DFT results

Compound	Space group	Theory	Average volume per atom [Å3/atom]
Al5 Au2 Mg3	C2/c, No. 15	PBEsol	18.4